First-principles data

Formula; Space group; Theory; Remark; ΔEf [eV/atom]; experimental value
CIPSe; #163; PET-OMat-S+D3(BJ) (machine-learned potential); -; -0.19; -
FePdSi2; #4; DFT-r2SCAN; doubtful: it includes the strain energy of another functional's geometry; -0.25; -
C11b molybdenum disilicide; -; PET-MAD-S 1.6 (machine-learned potential); -; -0.47; formation enthalpy = -131.9 kJ/mol (298 K)
LuO3Sc; #12; DFT-PBEsol; -; -3.56; -
CuNi; #187; DFT-PBE; doubtful: it includes the strain energy of another functional's geometry; 0.05; -
α-PbO2-type tin dioxide; -; DFT-r2SCAN; doubtful: it includes the strain energy of another functional's geometry; -1.88; SnO2 (P42/mnm): formation enthalpy = -570 kJ/mol, or -1.97 eV/atom
Ge2Si2TiZr; #22; rev-vdW-DF2; doubtful: it includes the strain energy of another functional's geometry; -0.47; -
Al5NP4; #44; PET-OMat-S+D3(BJ) (machine-learned potential); -; -0.65; -
C5Hf7Ta; #8; DFT-r2SCAN; doubtful: it includes the strain energy of another functional's geometry; -0.89; -
Cu3LaNi2; #65; optB86b-vdW; -; -0.25; Cu3LaNi2 (P6/mmm): formation enthalpy = -107.5 kJ/mol (298 K)
Na6AsPS4Se4; P1; PET-OMAD-S (machine-learned potential); -; -0.77; -
GeN4Si2; #11; DFT-PBEsol; -; -0.86; -